When the monoclinic VNbSe6 (001) surface [Pm] is calculated with r2SCAN+rVV10, the specific surface energy is 0.20 J/m2. When the tetragonal TiGaSbO6 (110) surface [P-421m] is calculated with r2SCAN, the ionisation energy is 7.89 eV. We ran r2SCAN+rVV10 on IrMoO5 [P-1] (remark: the magnetic order is undecided) and found that its net magnetization is 0.00 Bohr magnetons per atom. When hexagonal Ni3Fe3LiP4 [P-6m2] (double counting: fixed, kelvin: 600) is calculated with PBEsol+DMFT at 600 K with a fixed double counting, paramagnetic, the DMFT-calculated electronic gap of the paramagnet is 0.0 eV, the mass renormalisation factor within DMFT is 1.90, the γ per formula unit (DMFT) is 44.5 mJ/(mol K²), the largest persistent on-site moment along one axis in the paramagnetic DMFT solution is 0.80 μ_B and the largest instantaneous local magnetic moment along one axis from DMFT is 1.88 μ_B. When monoclinic VInTe3 [Pc] is calculated with r2SCAN+rVV10, the heat of formation is -0.47 eV/atom. We ran PBEsol+DMFT at 600 K on tetragonal WVCrO6 [P-421m] (double counting: following, kelvin: 600) and found that its magnetic-ion contribution to the states at the poorer edge of that gap is 40 %. When Cu2RuO3 [P1] is calculated with r2SCAN, the heat of formation is -0.79 eV/atom. We ran r2SCAN on Ti7Mn8Sn5 [I-4m2] and found that its ρ is 6.82 g/cm³, its formation energy ΔE_cp relative to the most competing phases is -2 meV atom⁻¹, its E_coh is 4.00 eV/atom and its density of states at the Fermi level is 0.40 per eV per atom. When Ag2Th2N2TeSe [P4mm] is calculated with r2SCAN, the heat of formation is -1.39 eV/atom. When HfCuAsSe [P3m1] is calculated with r2SCAN, the heat of formation is -0.89 eV/atom. When monoclinic Mn3SiO8 [C2/m] is calculated with HSE06, the heat of formation is -1.90 eV/atom. When Y2CoTi2N5 [Immm] is calculated with r2SCAN, the largest site-resolved magnetic moment is 0.46 μ_B, the magnetic polarization J is 0.00 T, the absolute value of the spin polarization at E_F is 0.00 % and the ferromagnetic stabilization energy relative to the lowest competing magnetic order is -13.6 meV per magnetic atom. We ran G0W0 from HSE06 on rhombohedral Mo2O3 [R-3c] and found that its smallest direct QP gap between same-spin bands from one-shot GW on HSE06 is 2.81 eV, its CBM exchange splitting (G0W0, HSE06 starting point) is 0.00 eV, its HSE06+G0W0 band gap is 2.75 eV and its VBM spin splitting (G0W0, HSE06 starting point) is 0.00 eV. When monoclinic VNdTlN3 [P21/c] (non-spin-polarized) is calculated with r2SCAN, the heat of formation is -0.97 eV/atom. When CuNi3O4 [C2/m] is calculated with r2SCAN+U, the largest site-resolved magnetic moment is 1.66 μ_B, the magnetic polarization J is 0.00 T and the ferromagnetic stabilization energy relative to the lowest competing magnetic order is -52 meV per magnetic atom. When triclinic HfGaScO5 [P-1] is calculated with r2SCAN, the average volume per atom is 12.8 Å3/atom. We ran r2SCAN+rVV10 on monoclinic V3Cr5Ag4Se16 [P2/m] and found that its largest site-resolved magnetic moment is 2.92 μ_B, its magnetic polarization J is 0.35 T, its absolute value of the spin polarization at E_F is 55 % and its ferromagnetic stabilization energy relative to the lowest competing magnetic order is 27 meV per magnetic atom. When monoclinic SnSrO [P21/m] is calculated with r2SCAN, the ρ is 5.08 g/cm³, the formation energy ΔE_cp relative to the most competing phases is 82 meV atom⁻¹, the E_coh is 4.53 eV/atom and the density of states at the Fermi level is 0.02 per eV per atom. We ran RPBE on tetragonal Os2Ta [I41/amd] (compare: mixture) and found that its V_RPBE is 15.75 Å3/atom and its RPBE formation energy is -0.196 eV/atom. We ran r2SCAN on orthorhombic Cu4GeO4 [Immm] and found that its calculated band gap is 0.19 eV. When triclinic Ti2Fe3Li5O10 [P1] is calculated with r2SCAN+U, the net magnetization is 0.00 Bohr magnetons per atom. We ran r2SCAN+rVV10 on Be7C2N2 [Fd-3m] and found that its ρ is 2.60 g/cm³, its formation energy ΔE_cp relative to the most competing phases is 82 meV atom⁻¹ and its E_coh is 5.40 eV/atom. When Cu4AlP2 [Amm2] is calculated with r2SCAN+rVV10, the heat of formation is -0.24 eV/atom. We ran r2SCAN on trigonal CuFe2Hf5 [P3m1] and found that its average volume per atom is 17.8 Å3/atom. We ran r2SCAN+U+rVV10 on monoclinic ZnSiO3 pyroxene (non-spin-polarized) and found that its compression modulus is 98 GPa. In the lab, ZnSiO3 (clinopyroxene HT-C2/c) shows a bulk modulus of 75 GPa. When orthorhombic GeIrF8 [Pca21] is calculated with r2SCAN+rVV10 (remark: the magnetic order is undecided), the net magnetization is 0.10 Bohr magnetons per atom. When rhombohedral IrCa3O6 [R-3] is calculated with HSE06, the calculated direct band gap is 2.25 eV. When tetragonal Fe6TiZrSc [I-4m2] is calculated with r2SCAN, the average volume per atom is 14.3 Å3/atom. When ZnBeSe2 [P-4m2] is calculated with r2SCAN+rVV10, the average volume per atom is 19.7 Å3/atom. When triclinic Ti2GeWN6 [P-1] is calculated with r2SCAN, the average volume per atom is 13.2 Å3/atom. When trigonal SnAlIn [P-3m1] is calculated with r2SCAN, the ρ is 6.14 g/cm³, the E_coh is 3.03 eV/atom and the density of states at the Fermi level is 0.41 per eV per atom. We ran r2SCAN on scheelite-type VHoO4 and found that its ρ is 6.68 g/cm³ and its formation energy ΔE_cp relative to the most competing phases is 22 meV atom⁻¹.